According to r2SCAN, the La-Zr-Al compound LaZrAl₄ (F4̄3m, cubic) has a states at the Fermi level per eV per atom of its element (La 5d) of 0.48, a states at the Fermi level per eV per atom of its element (La 4f) of 0.035, a states at the Fermi level per eV per atom of its element (Zr 4d) of 0.91 and a states at the Fermi level per eV per atom of its element (Al 3p) of 0.058.
According to r2SCAN, the Ca-Ni-Al compound CaNi₂Al₂ (P4/nmm, tetragonal) has a states at the Fermi level per eV per atom of its element (Ca 3d) of 0.36, a states at the Fermi level per eV per atom of its element (Ni 3d) of 0.55 and a states at the Fermi level per eV per atom of its element (Al 3p) of 0.47.
At the r2SCAN level, the scandium tantalum carbide ScTa₂C₂ (C2/c, monoclinic) shows a states at the Fermi level per eV per atom of its element (Sc 3d) of 0.44, a states at the Fermi level per eV per atom of its element (Ta 5d) of 0.55 and a states at the Fermi level per eV per atom of its element (C 2p) of 0.092.
At the r2SCAN level, the manganese rhodium germanide MnRhGe (Pnma, orthorhombic) shows a states at the Fermi level per eV per atom of its element (Mn 3d) of 0.25, a states at the Fermi level per eV per atom of its element (Rh 4d) of 0.23, a states at the Fermi level per eV per atom of its element (Ge 4s) of 0.032 and a states at the Fermi level per eV per atom of its element (Ge 4p) of 0.21.
At the r2SCAN level, the Y-Mg-Au compound YMg₉Au₃ (C2/m, monoclinic) shows a states at the Fermi level per eV per atom of its element (Y 4d) of 1.79 and a states at the Fermi level per eV per atom of its element (Au 5d) of 0.077.
According to r2SCAN, the Au-Ga-Bi compound Au₁₀Ga₂Bi (P1̄, triclinic) has a states at the Fermi level per eV per atom of its element (Au 5d) of 0.084, a states at the Fermi level per eV per atom of its element (Ga 4s) of 0.12, a states at the Fermi level per eV per atom of its element (Ga 4p) of 0.31, a states at the Fermi level per eV per atom of its element (Bi 6s) of 0.021 and a states at the Fermi level per eV per atom of its element (Bi 6p) of 0.76.
At the r2SCAN level, the hafnium palladium germanide Hf₂Pd₂Ge (P4/mbm, tetragonal) shows a states at the Fermi level per eV per atom of its element (Hf 5d) of 0.49, a states at the Fermi level per eV per atom of its element (Pd 4d) of 0.10, a states at the Fermi level per eV per atom of its element (Ge 4s) of 0.024 and a states at the Fermi level per eV per atom of its element (Ge 4p) of 0.22.
At the r2SCAN level, ZrCo8Zn3 (P3m1) shows a states at the Fermi level per eV per atom of its element (Zr 4d) of 0.55, a states at the Fermi level per eV per atom of its element (Co 3d) of 0.98 and a states at the Fermi level per eV per atom of its element (Zn 3d) of 0.014.
According to r2SCAN, the Pt-Cu-Zn compound PtCu₃Zn (C2/m, monoclinic) has a states at the Fermi level per eV per atom of its element (Pt 5d) of 0.28, a states at the Fermi level per eV per atom of its element (Cu 3d) of 0.11 and a states at the Fermi level per eV per atom of its element (Zn 3d) of 0.009.
At the r2SCAN level, the manganese ruthenium selenide Mn₂RuSe₄ (C2/m, monoclinic) shows a states at the Fermi level per eV per atom of its element (Mn 3d) of 0.19, a states at the Fermi level per eV per atom of its element (Ru 4d) of 0.57 and a states at the Fermi level per eV per atom of its element (Se 4p) of 0.31.
At the r2SCAN level, the Ni-Cu-Zn compound Ni₁₄CuZn (Amm2, orthorhombic) shows a states at the Fermi level per eV per atom of its element (Ni 3d) of 1.06, a states at the Fermi level per eV per atom of its element (Cu 3d) of 0.24 and a states at the Fermi level per eV per atom of its element (Zn 3d) of 0.013.
According to r2SCAN, the Rh-Pt-Sn compound RhPt₃Sn₂ (Pmc2₁, orthorhombic) has a states at the Fermi level per eV per atom of its element (Rh 4d) of 0.56, a states at the Fermi level per eV per atom of its element (Pt 5d) of 0.23, a states at the Fermi level per eV per atom of its element (Sn 5s) of 0.049 and a states at the Fermi level per eV per atom of its element (Sn 5p) of 0.20.
At the r2SCAN level, the lanthanum rhodium zinc antimonide La₂Rh₃ZnSb₄ (P4̄m2, tetragonal) shows a states at the Fermi level per eV per atom of its element (La 5d) of 0.49, a states at the Fermi level per eV per atom of its element (La 4f) of 0.11, a states at the Fermi level per eV per atom of its element (Rh 4d) of 0.49, a states at the Fermi level per eV per atom of its element (Zn 3d) of 0.010, a states at the Fermi level per eV per atom of its element (Sb 5s) of 0.059 and a states at the Fermi level per eV per atom of its element (Sb 5p) of 0.27.
At the r2SCAN level, Ca2LaRuC4 (C2/m) shows a states at the Fermi level per eV per atom of its element (Ca 3d) of 0.36, a states at the Fermi level per eV per atom of its element (La 5d) of 0.40, a states at the Fermi level per eV per atom of its element (La 4f) of 0.099, a states at the Fermi level per eV per atom of its element (Ru 4d) of 0.30 and a states at the Fermi level per eV per atom of its element (C 2p) of 0.23.
According to r2SCAN, the lanthanum palladium tin germanide La₂Pd₃SnGe₄ (P4̄m2, tetragonal) has a states at the Fermi level per eV per atom of its element (La 5d) of 0.38, a states at the Fermi level per eV per atom of its element (La 4f) of 0.070, a states at the Fermi level per eV per atom of its element (Pd 4d) of 0.18, a states at the Fermi level per eV per atom of its element (Sn 5s) of 0.047, a states at the Fermi level per eV per atom of its element (Sn 5p) of 0.13 and a states at the Fermi level per eV per atom of its element (Ge 4s) of 0.040.
At the r2SCAN level, the Y-Co-Rh compound Y₆CoRh₅ (Cmmm, orthorhombic) shows a states at the Fermi level per eV per atom of its element (Y 4d) of 0.24, a states at the Fermi level per eV per atom of its element (Co 3d) of 0.12 and a states at the Fermi level per eV per atom of its element (Rh 4d) of 0.30.
At the r2SCAN level, MnPd2 (Pnma) shows a states at the Fermi level per eV per atom of its element (Mn 3d) of 0.080 and a states at the Fermi level per eV per atom of its element (Pd 4d) of 0.14.
According to r2SCAN, La5PdGe2 (Pbam) has a states at the Fermi level per eV per atom of its element (La 5d) of 0.74, a states at the Fermi level per eV per atom of its element (La 4f) of 0.070, a states at the Fermi level per eV per atom of its element (Pd 4d) of 0.093, a states at the Fermi level per eV per atom of its element (Ge 4s) of 0.005 and a states at the Fermi level per eV per atom of its element (Ge 4p) of 0.14.
According to r2SCAN, the Fe-Rh-Ga compound FeRh₃Ga₄ (P4/mmm, tetragonal) has a states at the Fermi level per eV per atom of its element (Fe 3d) of 0.96, a states at the Fermi level per eV per atom of its element (Rh 4d) of 0.27, a states at the Fermi level per eV per atom of its element (Ga 4s) of 0.030 and a states at the Fermi level per eV per atom of its element (Ga 4p) of 0.11.
According to r2SCAN, the La-Zn-Ga-Sn compound La₂Zn₃Ga₄Sn (P4̄m2, tetragonal) has a states at the Fermi level per eV per atom of its element (Sn 5p) of 0.091.
According to r2SCAN, Hf5Zr5Sb6 (Amm2) has a states at the Fermi level per eV per atom of its element (Hf 5d) of 0.79, a states at the Fermi level per eV per atom of its element (Zr 4d) of 1.16, a states at the Fermi level per eV per atom of its element (Sb 5s) of 0.011 and a states at the Fermi level per eV per atom of its element (Sb 5p) of 0.092.
According to r2SCAN, Y₄GeS₃ (I4/mmm, tetragonal) has a states at the Fermi level per eV per atom of its element (Y 4d) of 0.49, a states at the Fermi level per eV per atom of its element (Ge 4s) of 0.003, a states at the Fermi level per eV per atom of its element (Ge 4p) of 0.16 and a states at the Fermi level per eV per atom of its element (S 3p) of 0.058.
According to r2SCAN, the nickel gold sulfide NiAuS₂ (R3̄m, rhombohedral) has a states at the Fermi level per eV per atom of its element (Ni 3d) of 0.45, a states at the Fermi level per eV per atom of its element (Au 5d) of 0.12 and a states at the Fermi level per eV per atom of its element (S 3p) of 0.39.
According to r2SCAN, the Ti-V-Pd compound TiV₅Pd₂ (P4̄m2, tetragonal) has a states at the Fermi level per eV per atom of its element (Ti 3d) of 0.76, a states at the Fermi level per eV per atom of its element (V 3d) of 1.12 and a states at the Fermi level per eV per atom of its element (Pd 4d) of 0.33.